{"formula": "reaction IrCp(CO)* → Ir(Cp)* + CO* on Al/Ir-terminated IrAl(110)", "xc": "harmonic transition-state theory on optB88-vdW//rev-vdW-DF2", "remark": "the same calculation in rev-vdW-DF2 missed its lab check on barriers", "log10 of the forward rate constant in s⁻¹ (200 °C)": 11.2, "log10 of the forward rate constant in s⁻¹ (300 °C)": 11.5, "log10 of the forward rate constant in s⁻¹ (400 °C)": 11.6, "log10 of the backward rate constant in s⁻¹ (300 °C, per site at unit coverages)": 7.8}
{"formula": "the reaction Ir(MeCp)(cod)* → Ir(cod)* + (MeCp)* on Ir(211)", "case": "cod: 1,5-cyclooctadiene", "xc": "harmonic transition-state theory on optB88-vdW//rev-vdW-DF2", "remark": "the same calculation in rev-vdW-DF2 missed its lab check on barriers", "log10 of the forward rate constant in s⁻¹ (200 °C)": 9.3, "log10 of the forward rate constant in s⁻¹ (300 °C)": 9.9, "log10 of the forward rate constant in s⁻¹ (400 °C)": 10.4, "log10 of the backward rate constant in s⁻¹ (300 °C, per site at unit coverages)": -4.8, "log10 of the reaction probability per collision from the gas (300 °C)": 0.0}
{"formula": "the reaction SiIN(CH3)2* → SiN(CH3)2* + I* on Si-terminated hexagonal MoSi2(10-11)", "xc": "harmonic transition-state theory on rev-vdW-DF2", "remark": "this method missed its lab check on barriers; the saddle has no imaginary mode on a rigid slab", "log10 of the forward rate constant in s⁻¹ (200 °C)": 8.4, "log10 of the forward rate constant in s⁻¹ (300 °C)": 9.2, "log10 of the forward rate constant in s⁻¹ (400 °C)": 9.8}
{"formula": "reaction Ru(cod)(CO)2* → Ru(cod)(CO)* + CO* on Ru(0001)", "case": "cod: 1,5-cyclooctadiene", "xc": "harmonic transition-state theory on RPBE//rev-vdW-DF2", "log10 of the forward rate constant in s⁻¹ (200 °C)": 11.7, "log10 of the forward rate constant in s⁻¹ (300 °C)": 12.2, "log10 of the forward rate constant in s⁻¹ (400 °C)": 12.5, "log10 of the backward rate constant in s⁻¹ (300 °C, per site at unit coverages)": 6.5}
{"formula": "reaction Cu(dmap)2* → Cu(CH3N(CH3)CH2C(CH3)O)(dmap)* + H* on Al-terminated θ-CuAl2(001) precovered with 21.9 Cu per nm²", "case": "1.83 nm² cell, dmap: 1-dimethylamino-2-propoxide", "xc": "harmonic transition-state theory on RPBE//rev-vdW-DF2", "remark": "the surface itself rearranges; a bond is so stretched that an adsorbate may be little more than its pieces; the layer has a lower arrangement that the search missed; the barrier may be far too high, as the path may not begin at the reactant's lowest pose; the layer rearranges into a lower form than its reference; the layer is metastable; may be too fast, as any rise to the separated fragments isn't counted", "log10 of the forward rate constant in s⁻¹ (200 °C)": 2.3, "log10 of the forward rate constant in s⁻¹ (300 °C)": 4.3, "log10 of the forward rate constant in s⁻¹ (400 °C)": 5.7}
{"formula": "cleavage of chain-like *C6 into 2 *CCC on the Si-terminated (101̄2) facet of TaSi₂", "case": "chain-C6: a chain of bare carbon atoms", "xc": "harmonic transition-state theory on r²SCAN+rVV10//rev-vdW-DF2", "remark": "the same calculation in rev-vdW-DF2 missed its lab check on barriers; the surface itself rearranges; a much lower path may exist", "log10 of the forward rate constant in s⁻¹ (200 °C)": -2.3, "log10 of the forward rate constant in s⁻¹ (300 °C)": 0.6, "log10 of the forward rate constant in s⁻¹ (400 °C)": 2.7, "log10 of the backward rate constant in s⁻¹ (300 °C, per site at unit coverages)": -4.5}
{"formula": "surface reaction C₂H₂* + O* ⟶ CHC* + OH* on the Ni(111) slab", "xc": "harmonic transition-state theory on optB88-vdW//rev-vdW-DF2", "remark": "the same calculation in rev-vdW-DF2 missed its lab check on barriers", "log10 of the forward rate constant in s⁻¹ (200 °C, per site at unit coverages)": -2.4, "log10 of the forward rate constant in s⁻¹ (300 °C, per site at unit coverages)": 0.4, "log10 of the forward rate constant in s⁻¹ (400 °C, per site at unit coverages)": 2.4, "log10 of the backward rate constant in s⁻¹ (300 °C, per site at unit coverages)": 4.5}
{"formula": "the reaction SiH2Cl* → SiH2* + Cl* on Si-terminated NiSi2(111)", "xc": "harmonic transition-state theory on RPBE//rev-vdW-DF2", "log10 of the forward rate constant in s⁻¹ (200 °C)": 3.9, "log10 of the forward rate constant in s⁻¹ (300 °C)": 5.3, "log10 of the forward rate constant in s⁻¹ (400 °C)": 6.3, "log10 of the backward rate constant in s⁻¹ (300 °C, per site at unit coverages)": 5.3}
{"formula": "*CH₃NC → *CH₂NC + *H over Mo(111)", "xc": "harmonic transition-state theory on optB88-vdW//rev-vdW-DF2", "remark": "the same calculation in rev-vdW-DF2 missed its lab check on barriers", "log10 of the forward rate constant in s⁻¹ (200 °C)": 5.5, "log10 of the forward rate constant in s⁻¹ (300 °C)": 6.7, "log10 of the forward rate constant in s⁻¹ (400 °C)": 7.6, "log10 of the backward rate constant in s⁻¹ (300 °C, per site at unit coverages)": 5.6}
{"formula": "reaction SiH₃OH* → SiH₂OH* + H* on Ru/Si-terminated CsCl-type RuSi(110)", "xc": "harmonic transition-state theory on rev-vdW-DF2", "remark": "this method missed its lab check on barriers; it probably has a faster way to split", "log10 of the forward rate constant in s⁻¹ (200 °C)": 10.2, "log10 of the forward rate constant in s⁻¹ (300 °C)": 10.8, "log10 of the forward rate constant in s⁻¹ (400 °C)": 11.2, "log10 of the backward rate constant in s⁻¹ (300 °C, per site at unit coverages)": 10.4, "log10 of the reaction probability per collision from the gas (300 °C)": 0.0}
{"formula": "Cl transfer from Al(N(CH₃)₂)3Cl* to the Al/Sc-terminated Al₃Sc(111) surface to give Al(N(CH₃)₂)3* and Cl*", "xc": "harmonic transition-state theory on optB88-vdW//rev-vdW-DF2", "remark": "the same calculation in rev-vdW-DF2 missed its lab check on barriers", "log10 of the forward rate constant in s⁻¹ (200 °C)": 7.3, "log10 of the forward rate constant in s⁻¹ (300 °C)": 8.6, "log10 of the forward rate constant in s⁻¹ (400 °C)": 9.5, "log10 of the backward rate constant in s⁻¹ (300 °C, per site at unit coverages)": 6.0}
{"formula": "SiCl₂F_ads → SiClF_ads + Cl_ads on silicon-terminated TiSi₂(111) with the C54 structure", "xc": "harmonic transition-state theory on r²SCAN+rVV10//rev-vdW-DF2", "remark": "the same calculation in rev-vdW-DF2 missed its lab check on barriers; the saddle has no imaginary mode on a rigid slab", "log10 of the forward rate constant in s⁻¹ (200 °C)": 10.4, "log10 of the forward rate constant in s⁻¹ (300 °C)": 10.8, "log10 of the forward rate constant in s⁻¹ (400 °C)": 11.1, "log10 of the backward rate constant in s⁻¹ (300 °C, per site at unit coverages)": 11.7}
{"formula": "NbBr₅ + SiCl₃ → NbBr₄ + SiBrCl₃ reaction with all species adsorbed on Si-terminated NbSi₂(101̄2)", "xc": "harmonic transition-state theory on RPBE//rev-vdW-DF2", "remark": "further bonds break past the saddle", "log10 of the forward rate constant in s⁻¹ (200 °C, per site at unit coverages)": -1.1, "log10 of the forward rate constant in s⁻¹ (300 °C, per site at unit coverages)": 1.3, "log10 of the forward rate constant in s⁻¹ (400 °C, per site at unit coverages)": 3.0, "log10 of the backward rate constant in s⁻¹ (300 °C, per site at unit coverages)": -1.4}
{"formula": "reaction 2 NH* → NH2* + N* on N-terminated ε-TaN(10-11)", "xc": "harmonic transition-state theory on r²SCAN+rVV10//rev-vdW-DF2", "remark": "the same calculation in rev-vdW-DF2 missed its lab check on barriers; a much lower path may exist", "log10 of the forward rate constant in s⁻¹ (200 °C, per site at unit coverages)": -8.6, "log10 of the forward rate constant in s⁻¹ (300 °C, per site at unit coverages)": -4.9, "log10 of the forward rate constant in s⁻¹ (400 °C, per site at unit coverages)": -2.4, "log10 of the backward rate constant in s⁻¹ (300 °C, per site at unit coverages)": 1.1}
{"formula": "decomposition BBB* → B2* + B* over Ni-terminated δ-Ni₂Si(100), indexed with b < a < c", "xc": "harmonic transition-state theory on optB88-vdW//rev-vdW-DF2", "remark": "the same calculation in rev-vdW-DF2 missed its lab check on barriers; the saddle has no imaginary mode on a rigid slab; the surface itself rearranges", "log10 of the forward rate constant in s⁻¹ (200 °C)": 4.7, "log10 of the forward rate constant in s⁻¹ (300 °C)": 6.2, "log10 of the forward rate constant in s⁻¹ (400 °C)": 7.2, "log10 of the backward rate constant in s⁻¹ (300 °C, per site at unit coverages)": 10.9}
{"formula": "the reaction Al(CH3)3* → Al(CH3)2* + CH3* on Al-terminated Al3Ti(110)", "xc": "harmonic transition-state theory on RPBE//rev-vdW-DF2", "remark": "no saddle, as the path falls straight to the products; further bonds break past the saddle", "log10 of the forward rate constant in s⁻¹ (200 °C)": 13.0, "log10 of the forward rate constant in s⁻¹ (300 °C)": 13.1, "log10 of the forward rate constant in s⁻¹ (400 °C)": 13.1, "log10 of the backward rate constant in s⁻¹ (300 °C, per site at unit coverages)": 9.1, "log10 of the reaction probability per collision from the gas (300 °C)": -5.2}
{"formula": "the reaction CH3C(CH3)O* → CH3CCH3* + O* on Al-terminated γ-TiAl(110)", "xc": "harmonic transition-state theory on r²SCAN+rVV10//rev-vdW-DF2", "remark": "the same calculation in rev-vdW-DF2 missed its lab check on barriers; the slab's lower magnetic state isn't used", "log10 of the forward rate constant in s⁻¹ (200 °C)": 11.7, "log10 of the forward rate constant in s⁻¹ (300 °C)": 12.0, "log10 of the forward rate constant in s⁻¹ (400 °C)": 12.3, "log10 of the reaction probability per collision from the gas (300 °C)": 0.0}
{"formula": "*CF₂C(O)O → *CFC(O)O + *F over Rh(211)", "xc": "harmonic transition-state theory on rev-vdW-DF2", "remark": "this method missed its lab check on barriers", "log10 of the forward rate constant in s⁻¹ (200 °C)": 5.7, "log10 of the forward rate constant in s⁻¹ (300 °C)": 7.0, "log10 of the forward rate constant in s⁻¹ (400 °C)": 7.9, "log10 of the backward rate constant in s⁻¹ (300 °C, per site at unit coverages)": 0.9}
{"formula": "the reaction Mo((CH3)3CN)2(N(CH3)2)2(NH2)* → Mo((CH3)3CN)2(N(CH3)2)2(NH)* + H* on Mo/N-terminated β-Mo2N(001)", "xc": "harmonic transition-state theory on optB88-vdW//rev-vdW-DF2", "remark": "the same calculation in rev-vdW-DF2 missed its lab check on barriers", "log10 of the forward rate constant in s⁻¹ (200 °C)": 2.2, "log10 of the forward rate constant in s⁻¹ (300 °C)": 4.3, "log10 of the forward rate constant in s⁻¹ (400 °C)": 5.8, "log10 of the backward rate constant in s⁻¹ (300 °C, per site at unit coverages)": 1.8}
{"formula": "splitting of adsorbed Al(CH₃CH(CH₂)CH₃)3Br into surface-bound Al(CH₃CH(CH₂)CH₃)3 and one bromine adatom on the aluminum-terminated (110) face of Al₃Ta", "xc": "harmonic transition-state theory on rev-vdW-DF2", "remark": "this method missed its lab check on barriers", "log10 of the forward rate constant in s⁻¹ (200 °C)": 7.8, "log10 of the forward rate constant in s⁻¹ (300 °C)": 8.6, "log10 of the forward rate constant in s⁻¹ (400 °C)": 9.2, "log10 of the backward rate constant in s⁻¹ (300 °C, per site at unit coverages)": 9.0}
{"formula": "the reaction Ti(N(CH3)2)Cp(NH)* → Ti(HN(CH3)2)CpN* on N/Ti-terminated TiN(100)", "xc": "harmonic transition-state theory on RPBE//rev-vdW-DF2", "remark": "further bonds break past the saddle", "log10 of the forward rate constant in s⁻¹ (200 °C)": -10.6, "log10 of the forward rate constant in s⁻¹ (300 °C)": -6.4, "log10 of the forward rate constant in s⁻¹ (400 °C)": -3.5, "log10 of the backward rate constant in s⁻¹ (300 °C)": 4.8}
{"formula": "TiSi(210) surface reaction SiClI₃* → SiClI₂* + I* (Si-terminated slab, cell edges b < c < a)", "xc": "harmonic transition-state theory on r²SCAN+rVV10//rev-vdW-DF2", "remark": "the same calculation in rev-vdW-DF2 missed its lab check on barriers; an adsorbate has partly split; it probably has a faster way to split", "log10 of the forward rate constant in s⁻¹ (200 °C)": 10.5, "log10 of the forward rate constant in s⁻¹ (300 °C)": 10.8, "log10 of the forward rate constant in s⁻¹ (400 °C)": 11.0}
{"formula": "the reaction SiF* + H* → HF* + Si* on Ni/Si-terminated NiSi(010) (axes b < a < c)", "xc": "harmonic transition-state theory on r²SCAN+rVV10//rev-vdW-DF2", "remark": "the same calculation in rev-vdW-DF2 missed its lab check on barriers", "log10 of the forward rate constant in s⁻¹ (200 °C, per site at unit coverages)": -13.2, "log10 of the forward rate constant in s⁻¹ (300 °C, per site at unit coverages)": -8.5, "log10 of the forward rate constant in s⁻¹ (400 °C, per site at unit coverages)": -5.3, "log10 of the backward rate constant in s⁻¹ (300 °C, per site at unit coverages)": 7.9}
{"formula": "F* + SiH₄* → HF* + SiH₃* on Si-terminated tetragonal WSi₂(112)", "xc": "harmonic transition-state theory on RPBE//rev-vdW-DF2", "log10 of the forward rate constant in s⁻¹ (200 °C, per site at unit coverages)": -9.9, "log10 of the forward rate constant in s⁻¹ (300 °C, per site at unit coverages)": -6.2, "log10 of the forward rate constant in s⁻¹ (400 °C, per site at unit coverages)": -3.6, "log10 of the backward rate constant in s⁻¹ (300 °C, per site at unit coverages)": 1.3}